Simulation summary

Calculations on Sr2ZrAu3Sb4 (P-4m2, no. 115) (lattice parameters set to Sr2ZrPd3Sb4 values) with HSE06 yield an electronic density of states near the Fermi level (within about 0.2 eV) of 0.394 states/eV per atom.
With GGA-PBEsol, we obtain for ordered Sc3Mg0.5Zn0.5N (R32, no. 155) (remark: doubtful: the average over energy may be far from the value at the Fermi level itself, and can even change the other way) an electronic density of states near the Fermi level (within about 0.2 eV) of 0.800 states/eV per atom.
With r²SCAN, we obtain for Nb2CoRu3 (Cmmm, no. 65) an electronic density of states near the Fermi level (within about 0.2 eV) of 0.861 states/eV per atom.
Calculations on Sr3Zn4Si2 (C2/m, no. 12) (biaxially strained by +0.75% in the (001) plane) with r²SCAN yield an electronic density of states near the Fermi level (within about 0.2 eV) of 0.440 states/eV per atom, an E_strained − E_unstrained of 0.673 meV atom⁻¹ and an average in-plane normal stress (+ tensile, − compressive) of 0.792 GPa.
Calculations on Au2TaSe (R-3m, no. 166) with vdW-DF3-opt2 yield an electronic density of states near the Fermi level (within about 0.2 eV) of 0.590 states/eV per atom and a mean Fermi speed of 4.038 10⁵ m/s.
With r²SCAN, we obtain for Cu3AsSe4 (P-43m, no. 215) (-1% strain applied along the [001] axis) an electronic density of states near the Fermi level (within about 0.2 eV) of 0.370 states/eV per atom, an E_strained − E_unstrained of 0.317 meV atom⁻¹ and a uniaxial stress (tension positive) of -0.404 GPa.
With SCAN, we obtain for purple plague (AuAl2) (strained +4.5% in shear between [001] and [110]) an electronic density of states near the Fermi level (within about 0.2 eV) of 0.291 states/eV per atom, a mean Fermi speed of 10.92 10⁵ m/s, an E_strained − E_unstrained of 6.585 meV atom⁻¹ and a shearing stress of 2.825 GPa.
Calculations on Sc2MnCuSi4 (Amm2) (+2.4% biaxial strain in the (001) plane) with r²SCAN yield an electronic density of states near the Fermi level (within about 0.2 eV) of 0.434 states/eV per atom, an E_strained − E_unstrained of 16.40 meV atom⁻¹ and an average in-plane normal stress (+ tensile, − compressive) of 7.426 GPa.
With HISS, we obtain for Ta3W3Mo2 (Immm) (+2.4% uniaxial strain along [001]) an electronic density of states near the Fermi level (within about 0.2 eV) of 0.469 states/eV per atom, an E_strained − E_unstrained of 8.362 meV atom⁻¹ and a uniaxial stress (tension positive) of 6.505 GPa.
Calculations on gamma-TiAl (P4/mmm, no. 123) (+0.75% strain applied along the [110] axis) with LDA yield an electronic density of states near the Fermi level (within about 0.2 eV) of 0.917 states/eV per atom, a mean Fermi speed of 3.651 10⁵ m/s, an E_strained − E_unstrained of 0.265 meV atom⁻¹ and a uniaxial stress (tension positive) of 0.800 GPa.
Calculations on Rh3Zn2Sb (P-3m1, no. 164) with WC yield an electronic density of states near the Fermi level (within about 0.2 eV) of 0.579 states/eV per atom.
With N12, we obtain for Ag9Cu (P4/m) (+3% biaxial strain in the (100) plane, other dimensions held) an electronic density of states near the Fermi level (within about 0.2 eV) of 0.290 states/eV per atom.
With WC, we obtain for Li8Cu (C2/m, no. 12) (lattice parameters set to Ag8Cu values) an electronic density of states near the Fermi level (within about 0.2 eV) of 0.424 states/eV per atom.
With HSE06, we obtain for HfPdSb (P-62m) (+1% biaxial strain in the (0001) plane) an electronic density of states near the Fermi level (within about 0.2 eV) of 0.636 states/eV per atom.
Calculations on Ti3WRu3Co (P4mm, no. 99) with r²SCAN yield an electronic density of states near the Fermi level (within about 0.2 eV) of 0.375 states/eV per atom, a spin polarization near the Fermi level of 15.52 %, a largest single-site spin moment (m_max) of 1.753 Bohr magnetons and a μ_orb of the most magnetic element of 0.082 Bohr magnetons.
Calculations on Ti6ZnGa (Pm-3) with LDA (VWN) yield an electronic density of states near the Fermi level (within about 0.2 eV) of 0.840 states/eV per atom.